According to r2SCAN+rVV10, Y/W co-substituted Pca2₁ HfO2 (Y on 6.25% of cation sites, W on 3.12% of cation sites) (σ = 0, Hf29Y2WO64 SQS (one configuration), monodomain, direction 1 = longest axis, direction 3 = +P defined from the fluorite structure) has a clamped-ion piezoelectric constant e33 of 0.62 C/m², an internal-strain part of the piezoelectric constant e33 of -2.07 C/m² and a clamped-ion elastic constant C33 of 449 GPa.

At the optB88-vdW//rev-vdW-DF2 level, CH3F* → CH3* + F* on Co/Si-terminated CoSi2(110) (remark: not checked against measurements) shows a reaction energy (each species adsorbed separately) of -1.89 eV.

At the HSE06 on r2SCAN geometries level, an O atom (bonded to 1 Ga and 2 Zn; 2.77 Å from the defect) at an O vacancy holding two H (charge 0; as two H on metals; the missing O was bonded to 2 Ga and 2 Zn; nearest metals Zn at 1.9 Å, Ga at 2.0 Å, Ga at 2.1 Å, Zn at 2.4 Å and Zn at 3.4 Å) in In-Ga-Zn oxide (amorphous, 1:3:2 metal atomic ratio) (remark: such values missed their lab check; a learned potential made the glass) shows a quadrupole coupling C_Q of ¹⁷O of 4.27 MHz.

According to PBEsol on r2SCAN geometries, Pt substituting for W in amorphous WN (averaged over sites) (remark: not checked against measurements; a learned potential made the glass; some hops differ from the host atom's; some hops don't start from their lowest state; only 2 sites gave a value; sites were chosen for an easy hop of the host's atom) has a binding energy to a neighbouring W vacancy (positive if they attract) of -0.68 eV.

According to r2SCAN, an In–Al defect pair (In_Zn–Al_Zn) in zincblende ZnSe [No. 216] (charge 0, Cs symmetry, local vibrational mode: the 2nd highest of 3) has a share of the mode's kinetic energy (on the defect's Al) of 0.81, a share of the mode's kinetic energy (on a Se 2.46 Å from the defect's Al, the higher in share of 2 such) of 0.07, a share of the mode's kinetic energy (on a Se 2.46 Å from the defect's Al, the lower in share of 2 such) of 0.07 and an angle of the motion from a ⟨110⟩ direction (for the defect's Al) of 0 degrees.

According to DD-r2SCAN, an Os substitutional on Mg (Os_Mg) in rocksalt MgO (total spin moment of 1 μB in the +1 charge state and 0 μB in the 0 charge state) (remark: such values missed their lab check) has an emission width at 0 K (electron capture at charge +1) of 0.76 eV.

According to r2SCAN, P at a vacancy trap on the Si sublattice of IrSi [No. 62] (P neighbouring 6 Ir and 2 Si, vacancy creation included, P from PH3 precursor giving off H2, Si removed to its elemental phase) (remark: not checked against measurements) has a solution energy (without zero-point energy) of 0.32 eV and a solution energy (with zero-point energy) of 0.14 eV.

At the PBEsol level, the band of the symmetric N-C stretch of CH3 bonded to N (3 modes per cell) at the reacting site after the step S-H* + Hf(NMe2)4 → S-Hf(NMe2)3* + HNMe2 on Ge(100)-(2×1):H,SH (one of each per dimer, SH at the same end of every dimer in a row) (1.3 nm² per periodic cell) (remark: the product may have lower forms) shows a harmonic wavenumber (intensity-weighted mean) of 956 cm-1.

According to ωB97M-V/SMD//B3LYP-D4, the aqueous cleavage of the Si-Si bond of SiF3-SiH2F (a cluster model of silicon) by OH⁻ (3 further explicit waters, etchant at 1 mol/L, associative path) (remark: this method missed its lab check; no saddle was found, so a constrained structure stands in for it) has an electronic energy of the first transition state relative to the separated reactants (Si-O forms) of -31.6 kJ/mol.

According to HSE06, a Zr atom (bonded to 5 O at 1.97 to 2.81 Å; 3.9 Å from the defect's centre; 2.3 Å into the amorphous Hf0.5Zr0.5O2 from the interface) at an O vacancy (charge -2; 5.6 Å into the amorphous Hf0.5Zr0.5O2 from the interface) in a stack of bilayer of a-Hf0.5Zr0.5O2 on top of a-SiO2 (remark: one small model of the interface; includes a wider rearrangement of the stack) has an intrinsic-atomic-orbital (IAO) charge of Zr (ground state) of 1.34 e.

At the DD-r2SCAN level, Fe on Ga's site next to Mg on Ga's site in beta-Ga2O3 [C2/m] (in its lowest form at each charge) (remark: the supercell may bias an open shell's anisotropy; not checked against measurements) shows a lowest principal value of the elastic dipole (positive if it expands the crystal) (charge 0) of -0.3 eV, a middle principal value of the elastic dipole (positive if it expands the crystal) (charge 0) of 1.7 eV and a highest principal value of the elastic dipole (positive if it expands the crystal) (charge 0) of 4.6 eV.

At the LAK on r2SCAN geometries level, α-Ga2O3 (R-3c) with Si at 6.25% of the Ga positions and a dopant density of 2.6 × 10²¹ /cm³ (neutral dopants in a periodic supercell, undoped r2SCAN lattice parameters, without SOC) (remark: the same calculation in HSE06 missed its lab check) shows an optical effective mass along c (undoped host with as many electrons in rigid bands) of 0.559 m_e and an optical effective mass perpendicular to c (undoped host with as many electrons in rigid bands) of 0.521 m_e.

At the r2SCAN molecular dynamics level, the recoil ejection of H from the surface of Si0.5Ge0.5(100), mixed dimers with OH on Si and H on Ge, on alternate sides of the dimer row (T = 0 K, cell area A = 1.22 nm², outward recoil ⊥ surface, H bound to 1 surface Ge, height −0.64 Å relative to the topmost atom) (remark: not checked against measurements) shows an outward kinetic energy left to the H once it has escaped (estimated after a recoil of 3.315 eV) of 0.09 eV and an outward kinetic energy left to the H once it has escaped (estimated after a recoil of 4.716 eV) of 1.52 eV.

At the DD-PBE0 on HSE06 geometries level, a W–Si defect pair (W_Hf–Si_Hf) in baddeleyite-type HfO2 (charge 0, spin 1, about C1 symmetry, nucleus: Hf with 7 O at 2.03 to 2.30 Å, 3.32 Å from the atom with the most spin) shows a net spin on the atom (in its Voronoi cell) of 0.004 electrons.

According to rev-vdW-DF2 on r2SCAN+rVV10 geometries, the reaction Ta-N + HCl → Ta-Cl + H-N of one molecule with one Ta-N bond in non-crystalline Ta3N5 (one typical reaction site, bond length 2.04 Å, first shell of the attacked Ta: 5 N, of the leaving N: 4 Ta at 97°, 98° and 140° to the bond) (remark: the same calculation in r2SCAN+rVV10 missed its lab check on reaction energies; a learned potential made the glass; other bonds change too; the search is unsure in glasses with a metal; the molecule splits at another bond first; the attacked bond doesn't fully break) has a reaction energy (from the free gas and the empty glass, negative if favourable) of 1.53 eV.

At the LC-ωPBE-D3(BJ)/SMD//B3LYP-D4 level, the aqueous cleavage of the Si-C bond of SiF3-C6H5 (a cluster model of a low-k film, as made or after a plasma) by OH⁻ (with 3 extra explicit water molecules and 1 M etchant, via an associative route) (remark: this method missed its lab check) shows a Gibbs energy barrier at 25 °C (largest rise from the reactants or any minimum reached first) of 134.7 kJ/mol and a log10 of the Eyring rate per bond in s⁻¹ (25 °C, 1 mol/L of etchant) of -10.8.

At the binary-encounter-Bethe (BEB) theory on G0W0 levels//ωB97X-D3(BJ) level, gaseous SbCl3(NH3) (name: amminetrichloroantimony) (remark: this method missed its lab check) shows a peak total electron-impact ionization cross section of 18.6 Å².

At the LAK on r2SCAN geometries level, an O atom (bonded to 2 Ga and 1 Zn; 3.00 Å from the defect) at an O vacancy (charge +2; the missing O was bonded to 1 Ga and 2 Zn; nearest metals Zn at 2.1 Å, Zn at 2.1 Å, Ga at 2.5 Å, Zn at 2.9 Å and Zn at 3.3 Å) in amorphous gallium zinc oxide with an atomic Ga:Zn ratio of 1:2 (remark: such values missed their lab check; a learned potential made the glass; includes a lasting rearrangement of the glass) shows a quadrupole coupling C_Q of ¹⁷O of 5.18 MHz.

According to DD-RSH-CAM, a Se substitutional on O (Se_O) in paratellurite (TeO2) has a distance from the Se atom to its nearest neighbour, O (charge +4) of 1.69 Å, a displacement of the Se atom from the lattice site (charge +4) of 1.08 Å, a distance from the Se atom to its nearest neighbour, O (charge +2) of 1.80 Å, a displacement of the Se atom from the lattice site (charge +2) of 0.77 Å, a distance from the Se atom to its nearest neighbour, Te (charge 0) of 2.44 Å and a displacement of the Se atom from the lattice site (charge 0) of 0.50 Å.

At the HISS level, interstitial H near the interface of Si3N4 on the polar faces of Al0.25Ga0.75N (2.0 Å into the amorphous Si3N4 from interface 2, the N face, (000-1), of Al0.25Ga0.75N against Si3N4, bonded to 1 N at charge +1, bonded to 1 N at charge -1) (remark: one site in one model; shallow levels aren't counted; includes a wider rearrangement of the stack; the defect moves or rebonds away from this site; the H stays a proton, with its electrons on the stack's own atoms) shows a stable charge with the Fermi level at the VBM of Al0.25Ga0.75N of 1 e and a stable charge with the Fermi level at the CBM of Al0.25Ga0.75N of -1 e.

According to rev-vdW-DF2, OH adsorbed on Mo(110) precovered with 2.3 acac per nm² (1.75 nm² cell, acac: acetylacetonate) (remark: this method missed its lab check on clean surfaces; the layer rearranges into a lower form than its reference; the clean surface's cell may differ in width) has a change in adsorption energy from the clean surface (positive if weaker) of 0.18 eV.

According to LAK on r2SCAN geometries, an O atom (bonded to 1 In, 1 Ga and 2 Zn; to 1 Ga and 2 Zn without the defect; 2.85 Å from the defect) at an O vacancy holding one H (charge -1; as H on metal; the missing O was bonded to 1 In, 1 Ga and 1 Zn; nearest metals In at 1.7 Å, Ga at 1.8 Å, Ga at 2.7 Å, Ga at 3.1 Å and In at 3.7 Å) in amorphous In-Ga-Zn oxide (In:Ga:Zn = 3:2:1) (remark: such values missed their lab check; a learned potential made the glass; metals trap two of the electrons, and in HSE06 such forms are almost never as stable as charge +1; includes a lasting rearrangement of the glass) has a quadrupole coupling C_Q of ¹⁷O of -1.39 MHz.

According to rev-vdW-DF2, the reaction Ti(N(CH3)2)3(Cp)* → Ti(cyclo[CCHCHCHCH])(N(CH3)2)3* + H* on Si-terminated C54-TiSi2(111) precovered with 17.6 Ti per nm² (slab cell with a surface area of 1.82 nm²) (remark: this method missed its lab check on clean surfaces' barriers; the program warned about an electronic state; the clean surface was searched harder than the layer; it binds differently on the clean surface) has an energy of the transition state less that on the clean surface, both relative to the gas of -3.23 eV.

At the r2SCAN level, N_O point defect close to the interface of amorphous HfO2 on amorphous InGaZn4O7 (site with 1 Ga and 2 Zn neighbors in amorphous InGaZn4O7, 4.0 Å away from interface 2) (remark: one site in one model; includes a wider rearrangement of the stack; not converged with the cell's size; the same calculation in HSE06 missed its lab check) shows an effective correlation energy U (charge +3) of -0.41 eV.

At the PBEsol level, the band of the bend of NH bonded to two Si (the higher in wavenumber of 2 such; 2 modes per cell) at the reacting site before the step O-H* + HfCl4 → O-HfCl3* + HCl on β-Si3N4(0001) with 6.0 OH/nm² and 6.0 NH/nm² (1.5 nm² per periodic cell) (remark: not checked against measurements) shows an infrared intensity (per cell, field normal to the surface) of 30 km/mol.

At the r2SCAN+rVV10 level, polar orthorhombic (Pca21) HfO2 with Sc on 6.25% of the cation sites and compensating vacancies on 1.56% of the O sites (-1% biaxially strained (111) film, disorder represented by a single Hf30Sc2O63 SQS, concerted polarization flip, polar and spacer layers exchanging roles) (remark: not checked against measurements) shows a switching barrier of 71.4 meV per formula unit, an energy of the reversed state relative to the start, with the dopants left in place of 13.7 meV per formula unit, a spontaneous polarization (half the charge switched along c) of 53.0 μC/cm² and a spontaneous polarization (normal to the film) of 31.2 μC/cm².

According to r2SCAN with HSE06 band edges, a W substitutional on Si (W_Si) in ZrSiO4 [No. 141] (remark: spin-orbit coupling matters here, and is left out; less sure for a partly filled d or f shell; the host's gap may be too narrow) has a transition level above valence band (+2/+1) of 3.43 eV, a transition level below conduction band (+2/+1) of 3.02 eV, a transition level above valence band (+1/0) of 4.36 eV, a transition level below conduction band (+1/0) of 2.08 eV, a transition level above valence band (0/-1) of 5.47 eV and a transition level below conduction band (0/-1) of 0.97 eV.

According to LC-ωPBE-D3(BJ)/SMD//B3LYP-D4 with no outer waters, the aqueous speciation reaction [Zr(OH)4(H2O)2] + C3H7NO2 = [Zr(C3H7NO2)(OH)4(H2O)] + H2O (ligand, in any protonation state: β-alaninate) (remark: not checked against measurements, and ωB97M-V/SMD's mean absolute error on binding constants is 9.3 log units) has a log10 of the equilibrium constant at 25 °C of 3.3.

According to r2SCAN, a Zr–Y defect pair (Zr_Al–Y_Al) in corundum (Al2O3) (charge +1, atom: Y with 9 O at 2.05 to 2.99 Å, part of the defect) has a Bader charge of Y (ground state) of 2.17 e.

At the HISS level, a regular Si-O bond near the interface of SiO2 on relaxed Si0.25Ge0.75(001) (2.1 Å into the amorphous SiO2 from interface 1, total charge 0, reaction: among the atoms of Si-O + H2, a step that breaks Si-O and H-H and forms Si-H and O-H) (remark: one path at one site in one model; a more direct path may be much lower; not checked against measurements) shows a forward barrier of 3.20 eV and a reverse barrier of 1.33 eV.

According to LAK on r2SCAN geometries, InGaZnO4 (R3m) with La on 6.25% of the Zn sites (7.7×10²⁰ cm⁻³) (crystal with Ga and Zn in separate layers, periodic array of neutral dopants, at the undoped r2SCAN lattice, no spin-orbit coupling) (remark: not checked against measurements) has a dopant scattering potential for electrons (rms matrix element times cell volume, between states 0.60 Å⁻¹ apart and 1.09 eV from the band edge) of 11 eV Å³.

According to r2SCAN on HSE06 geometries, a C–C defect pair (C_O–C_O) in HfZrO4 [No. 7] (polar orthorhombic phase, Hf and Zr in alternate (001) planes, charge -1, spin 1/2, on the O site with 2 Hf and 2 Zr at a mean 2.19 Å and the O site with 2 Hf and 2 Zr at a mean 2.19 Å, about C1 symmetry, nucleus: Hf with 6 O at 2.04 to 2.42 Å and 1 C at 2.56 Å, 2.56 Å from the atom with the most spin) (remark: this charge is never the stable one) has a net spin on the atom (in its Voronoi cell) of 0.055 electrons.